According to rev-vdW-DF2, SiH3SiH2 adsorbed on Si-terminated IrSi(011) (axes b < a < c) precovered with 4.4 PF3 per nm² (1.57 nm² cell) (remark: this method missed its lab check on clean surfaces; the surface itself rearranges; a bond is so stretched that an adsorbate may be little more than its pieces; an adsorbate has partly split) has a shift in adsorption energy vs. the clean surface (positive if weaker) of 1.55 eV. According to r2SCAN+rVV10, the band of the antisymmetric N-C stretch of CH3 bonded to N (mixed with the rock of CH3 bonded to N; 2 modes per cell) at the reacting site after the step O-SiMe3* + Sn(NMe2)4 → O-Sn(NMe2)3* + SiMe3(NMe2) (earlier: SiMe3(NMe2) binds at O-H and loses NMe2 as HNMe2) on (101) surface of α-cristobalite SiO₂ with 4.9 Q³ silanols/nm² (lateral cell size 1.6 nm²) (remark: such values missed their lab check in r2SCAN+rVV10; the product may have lower forms) has an intensity-weighted band center in the harmonic approximation of 1181 1/cm and a harmonic frequency ω of the deuterated analog (D for H) of 1172 1/cm. According to optB88-vdW on rev-vdW-DF2 geometries, an ordered monolayer of the amine C8H19N (R-NH2 → RNH2*, R = octyl) on unmodified ZrO₂(001) in the monoclinic phase (2.48 molecules/nm², 2 per cell) (remark: not checked against measurements; the surface may rebuild to a lower form; includes a rearrangement of the surface) has an average reaction energy per adsorbate (uncoated surface and gas as reference, negative = favourable) of -2.41 eV. At the RPBE-D3//r2SCAN+rVV10 level, CF2 adsorbed on AlN(10-10), with one OH on each top Al and one H on each top N (coverage 1.08 per nm², intact) (remark: not checked against measurements; the surface is metastable, as it has a lower form; at best metastable, as a reacted form is lower in r2SCAN+rVV10) shows an Ead (negative values indicate attraction to the surface) of -0.18 eV. At the GGA-PBEsol level, S diffusing along the (112̄2)[11̄00] STGB of hcp Ru (remark: the same calculation in r2SCAN missed its lab check) shows a S_Ru–V_Ru pair migration barrier along [11̄00] of 2.38 eV, a S_Ru–V_Ru pair migration barrier along [112̄3̄] of 1.98 eV, a sulfur interstitial or interstitialcy migration barrier in the [11̄00] direction of 2.72 eV and a sulfur interstitial or interstitialcy migration barrier in the [112̄3̄] direction of 2.06 eV. At the DD-PBE0 on HSE06 geometries level, Ti on Hf's site next to interstitial N in monoclinic HfO2 (P21/c) (charge 0, spin 1/2, about C1 symmetry, nucleus: Ti with 7 O at 1.94 to 2.54 Å and 1 N at 2.04 Å, part of the defect, 2.04 Å from the atom with the most spin) (remark: transition-metal guests' couplings missed their lab check; this charge is never the stable one; the orbital term is left out, and may be large) shows an A_dip(⁴⁷Ti) (A∥ = A_iso + 2A_dip) of -0.41 MHz. According to r2SCAN+rVV10//rev-vdW-DF2, TaI₅ adsorbed on Si-terminated TaSi₂(101̄2) precovered with 13.8 H per nm² (simulation cell of 1.53 nm² in the surface plane) (remark: the same calculation in rev-vdW-DF2 missed its lab check on clean surfaces) has an adsorption energy, with more negative values meaning stronger binding of -1.34 eV. According to r2SCAN on r2SCAN+rVV10 geometries, an O atom (in C2H3O2; bonded to C; accepting an H bond from O) of reacted acetic acid (split into C2H3O2 (on Ta) and H (on O)) on amorphous Ta2O5 with 4.7 OH per nm² (coverage 0.79 per nm²) (remark: one small patch, and a learned potential made the glass; the surface is metastable, as it has a lower form; other products may be lower) has a net Bader charge of the oxygen atom in the ground state of -1.24 e, a Bader charge of O with the core hole (hole charge included) of -0.70 e and a screening electrons gained by the adsorbate with the core hole (Bader count, which overstates charge transfer) of 0.21. According to rev-vdW-DF2, the reaction Ir(C2H4)2(acac)* → Ir(C2H4)2* + acac* on Ir(111) precovered with 7.4 O per nm² (1.61 nm² cell, acac: acetylacetonate) (remark: this method missed its lab check on clean surfaces' barriers) has a reaction barrier measured from the adsorbed reactant of 1.03 eV, an apparent activation barrier, referenced to the gas-phase reactant of -0.61 eV and a difference in gas-referenced transition-state energy between the covered and clean surfaces (covered − clean) of 1.44 eV. At the LAK on r2SCAN geometries level, a Ga atom (neighbours O at 1.81, 1.86, 1.87 and 1.92 Å; nearest metal Ga at 3.04 Å; 4.73 Å from the defect) at an O vacancy holding one H (charge 0; as H on metal; the missing O was bonded to 1 Ga and 3 Zn; nearest metals Zn at 1.8 Å, Zn at 1.9 Å, Ga at 1.9 Å, Ga at 2.9 Å and Zn at 3.0 Å) in amorphous oxide of Ga and Zn in the atomic ratio 1:1 (remark: not checked against measurements; a learned potential made the glass; it may ionize in a larger cell; the isotropic part lacks core polarization; this form is never the stable one in HSE06) shows an A_iso(⁶⁹Ga) of 116 MHz, a principal value of A(⁶⁹Ga) with the smallest magnitude of 114 MHz, an intermediate-magnitude principal component of the gallium-69 hyperfine interaction of 114 MHz and a principal ⁶⁹Ga HFCC (largest in magnitude) of 120 MHz. At the HSE06 on r2SCAN+rVV10 geometries level, a 5-layer stack of InSe in AbbA BccB AbbA CaaC AbbA stacking (site order: bottom to top, uppercase = anion) (remark: not checked against measurements) shows a valence-band maximum (VBM) aligned to the vacuum above the slab (at a fraction 0.09 of the Γ→M line) of -5.877 eV, a layer-resolved VBM weight (layer 1, numbered bottom to top) of 9 %, a layer-resolved VBM weight (layer 2, numbered bottom to top) of 23 %, a layer-resolved VBM weight (layer 3, numbered bottom to top) of 32 %, a layer-resolved VBM weight (layer 4, numbered bottom to top) of 26 % and a layer-resolved VBM weight (layer 5, numbered bottom to top) of 10 %. According to rev-vdW-DF2, an ordered monolayer of the amine C6H7N (R-NH2 → RNH2*, R = phenyl) on bare Ni(111) (4.81 molecules per nm², 2 per cell) (remark: this kind of calculation missed its lab check; such tilts were far too large) has an average inclination of the tails to the substrate normal of 39 °. At the r2SCAN+rVV10 level, the reaction O-H* + AlH3(NMe3) → O-AlH2(NMe3)* + H2 (first ligand exchange) on hydroxylated α-Al2O3(0001), with 15.3 bridging OH per nm² (1.37 nm² cell) shows a net change over the step in the simulation cell's out-of-plane dipole (positive outwards, initial surface to final surface, any gas-phase product removed) of 0.29 e Å. According to DD-PBE0, O interstitial in amorphous In-Ga-Zn-O (In:Ga:Zn = 2:1:3) (at a site where it rests at charge 0 as a peroxide ion, with O bonded to Zn at 2.01 Å, Ga at 2.13 Å, Zn at 2.39 Å, and O bonded to Zn at 1.98 Å, Zn at 2.09 Å, In at 2.50 Å) (remark: a learned potential made the glass; not checked against measurements, and a related check on crystals missed; a single hole may be bound too weakly; one site in one model; includes a lasting rearrangement of the glass) has a double acceptor level (−1/−2) below Ec of 1.07 eV and a double acceptor level (−1/−2) above Ev of 1.83 eV. At the r²SCAN level, an O atom (bonded to 3 Ga; 3.23 Å from the defect) at an O vacancy holding one H (charge +1; as H on metal; the missing O was bonded to 1 In and 2 Ga; nearest metals Ga at 1.7 Å, In at 2.2 Å, Ga at 2.8 Å, Ga at 3.0 Å and Ga at 3.3 Å) in amorphous oxide of In and Ga in the atomic ratio 1:5 (remark: such values missed their lab check; a learned potential made the glass; includes a lasting rearrangement of the glass) shows a ¹⁷O quadrupolar coupling constant C_Q of 6.10 MHz and an asymmetry ηQ of the quadrupole coupling tensor of 0.41. According to HSE06 on r2SCAN geometries, an In atom (bonded to 5 O at 2.06 to 2.29 Å) in amorphous In-Ga oxide (In:Ga = 1:2) (defect-free, quenched sample 5) (remark: such values missed their lab check, which had only other elements; a learned potential made the glass) has a ¹¹⁵In NMR quadrupolar coupling parameter C_Q of -268 MHz. According to PBEsol ΔSCF on r2SCAN+rVV10 geometries, a Si atom (bonded to 4 F, and to N of the surface) of intact adsorbed SiF4 on bare GaN(10-10) (coverage 1.01 per nm²) (remark: its lab check passed, but had no case like this; partly dissociated, with a bond stretched by over 18%) has an EB(Si 2p3/2) (adsorbate-free surface E_vac = 0, calibrated to one experimental line) of 108.37 eV. At the r²SCAN level, the complex formed by Al-site Si and Al-site Si in zinc-blende aluminum arsenide (energetically preferred configuration in each charge state) (remark: the pair may not be bound; not checked against measurements) shows a lowest principal value of the elastic dipole tensor for q = +2, EF = E_VBM (positive = expansive) of -3.5 eV, an intermediate principal value of the elastic dipole tensor (positive = expansive) for charge state +2, Fermi level at the VBM of -3.3 eV and a largest principal elastic dipole component, q = +2, Fermi level referenced to and set at the VBM (positive sign for lattice dilation) of -3.1 eV. According to ωB97M-V/SMD//B3LYP-D4 with no outer waters and a literature proton hydration energy, the aqueous protolytic equilibrium [VO(NH₃)(H₂O)₄]²⁺ ⇄ [VO(NH₃)(OH)(H₂O)₃]⁺ + H⁺ (remark: this method missed its lab check; the method's mean absolute error on like measurements is 4.1 log units) has an acidity constant pK_a at 25 °C of -1.0 and a standard reaction free energy ΔG° at 25 °C of -5.6 kJ mol⁻¹. At the transition-state theory with Eckart tunneling on r2SCAN-D4//ωB97X-D3(BJ) level, the gas-phase ligand exchange WOF4 + GeH4 → WH(O)F3 + GeH3F (remark: not checked against measurements) shows a common logarithm of the high-pressure limiting rate coefficient in cm³ molecule⁻¹ s⁻¹ at 100 °C of -28.7, a common logarithm of the high-pressure limiting rate coefficient in cm³ molecule⁻¹ s⁻¹ at 200 °C of -25.4, a common logarithm of the high-pressure limiting rate coefficient in cm³ molecule⁻¹ s⁻¹ at 300 °C of -23.2 and a common logarithm of the high-pressure limiting rate coefficient in cm³ molecule⁻¹ s⁻¹ at 400 °C of -21.7. According to r2SCAN on HSE06 geometries, C on O's site next to N on O's site in HfZrO4 (Pc) (polar orthorhombic phase, Hf and Zr in alternate (001) planes, charge 0, spin 1/2, on the O site with 2 Hf and 2 Zr at a mean 2.19 Å and the O site with 2 Hf and 2 Zr at a mean 2.19 Å, about C1 symmetry, nucleus: Hf with 6 O at 2.02 to 2.26 Å and 1 N at 2.56 Å, 3.6 Å from the atom with the most spin) (remark: the isotropic part lacks core polarization) has an isotropic component of the ¹⁷⁷Hf hyperfine tensor of 29.1 MHz and a dipolar ¹⁷⁷Hf hyperfine coupling constant T (A∥ = a_iso + 2T) of 2.59 MHz. At the HSE06 on r2SCAN geometries level, 3C-SiC (space group F-43m) doped with 3.0×10²¹ cm⁻³ O occupying 6.25% of the Si sites (neutral dopants in a periodic supercell, undoped r2SCAN lattice parameters, C2v site symmetry, without SOC) (remark: not checked against measurements; other states lie between the host-like edges) shows a computed ΔEg on doping (host-like band edges) of 0.436 eV and a computed doped-supercell band gap (filled to empty bands, sampled k-points) of 1.444 eV. According to r2SCAN+rVV10, non-polar orthorhombic (Pbcn) Hf0.75Zr0.25O2 with Sc on 6.25% of the cation sites and compensating vacancies on 1.56% of the O sites (stress-free, one quasi-random Hf23Zr7Sc2O63 cell) (remark: not checked against measurements) has a shortest cell edge in the pseudocubic setting of 4.946 Å, a second-longest pseudocubic lattice parameter of 5.196 Å and a largest pseudocubic lattice parameter of 5.656 Å. At the LAK on r2SCAN geometries level, an O atom (bonded to 3 In and 1 Ga; 3.71 Å from the defect) at an O vacancy (charge 0; the missing O was bonded to 4 In; nearest metals In at 1.7 Å, In at 1.9 Å, In at 2.3 Å, In at 2.4 Å and Ga at 3.5 Å) in amorphous oxide of In and Ga in the atomic ratio 2:1 (remark: such values missed their lab check; a learned potential made the glass; it may ionize in a larger cell) shows a ¹⁷O quadrupolar coupling constant C_Q of 3.15 MHz. At the ωB97X-D3(BJ) level, the vapor-phase conversion of Pt(CH₂CHCH₂)₂ into PtH(CH₂CHCH₂)₂(CH₃) via CH₄ oxidative addition shows a singlet TS entropy relative to isolated reactants (T = 298 K, p = 1 bar) of -127.5 J/(mol K) and a ΔZPVE from the separated reactants to the singlet TS of -2.7 kJ mol⁻¹. At the HSE level, Mg-site Ga in rock-salt magnesium oxide (charge 0, spin 1/2, about Oh symmetry, nucleus: O with 5 Mg at 2.06 to 2.11 Å and 1 Ga at 2.19 Å, 2.19 Å from the atom with the most spin, mean of 6 alike) (remark: this charge is never the stable one) shows a ¹⁷O A_iso of -123 MHz, an anisotropic part b of the ¹⁷O hyperfine interaction (A∥ = a_iso + 2b) of -10.8 MHz, a ¹⁷O quadrupolar coupling constant CQ of -1.13 MHz, an asymmetry of the EFG tensor of 0.00, a local spin population from Voronoi analysis of 0.076 electrons and a site-projected net spin of s character (PAW sphere) of 0.013 electrons. According to a collision-limit estimate on ωB97M-V//PBE0-D3(BJ), the gas-phase reaction [In(OMe)]2 → 2 In(OMe) (remark: not checked against measurements) has a maximum possible log10 k∞ at 200 °C, k∞ in s⁻¹ of 1.2. According to r2SCAN molecular dynamics, one impact of a neutral 25 eV Ar atom on chlorine-terminated silicon (111) surface with one Cl on each topmost atom (straight down the normal, aimed 1.72 Å off the Cl atom sitting 2.1 Å above the top and 1.72 Å off the Si atom at the top, slab at 0 K, depth measured downward from the host's highest atom, negative above) (remark: one trajectory, not a mean) has a distance from the projectile to the nearest atom at 210.6 fs of 3.94 Å. At the r²SCAN level, an O atom (bonded to 1 Ga and 3 Zn; to 1 Ga and 2 Zn without the defect; 3.19 Å from the defect) at an O vacancy with one H 4.0 Å away (charge +1; as H on metal; the missing O was bonded to 1 In and 2 Zn; the metals nearest to the vacant site are Zn at 1.8 Å, In at 2.2 Å, Zn at 2.3 Å, In at 2.8 Å and Ga at 3.1 Å) in InGaZnO₄ (amorphous, quench rate = 270 K/ps) (remark: not checked against measurements; a learned potential made the glass; includes a lasting rearrangement of the glass; without the cell's charged background, about 0.2 eV higher per unit of positive charge; with the core hole its sign may differ) shows an initial-state contribution to the O 1s binding energy shift from the average over O atoms in the defect-free film of 0.15 eV and a defect-induced initial-state shift in the O 1s binding energy of the same atom of 0.40 eV. At the GGA-PBEsol level, Hf₀.₅Zr₀.₅O₂ (polar orthorhombic, No. 29) doped with Sc on 3.12% of cation sites and F on 1.56% of anion sites (stress-free, single Zr₁₆Hf₁₅ScO₆₃F special quasirandom structure, collective polarization reversal through the nonpolar tetragonal intermediate) (remark: the same calculation in r2SCAN+rVV10 missed its lab check; real films switch at far lower fields) shows an intrinsic coercive field from the maximum slope of the switching path, forward of 14.2 MV/cm and an intrinsic coercive field from the maximum slope of the switching path, backward of 13.7 MV/cm. According to r²SCAN, an In atom (bonded to 6 O at 2.09 to 2.26 Å) in amorphous In-Ga-Zn-O (In:Ga:Zn = 4:1:1) (pristine, quenched model 6) (remark: such values missed their lab check, which had only other elements; a learned potential made the glass; the sign means little, as η is near 1) has a ¹¹⁵In NMR quadrupolar coupling parameter C_Q of -141 MHz and an asymmetry ηQ of the quadrupole coupling tensor of 0.96. According to r2SCAN+rVV10, a polar Pca2_1 Hf₀.₅Zr₀.₅O₂(001) slab between the (110) faces of two tungsten electrodes shorted together (8 cation planes thick, ordered alloy, bcc W strained to fit the film, abrupt single-domain model, polarization counted from cubic fluorite, with Mg in place of all the outermost cations and 1 O removed for each outermost cation at its top interface, polarized away from the top interface, planes counted from the interface that the polarization points away from) (remark: not checked against measurements; the film became distorted at an interface) has a DOS(EF) of cation plane 7 of 0.0092 per eV per cation and a DOS(EF) of cation plane 8 of 0.24 per eV per cation.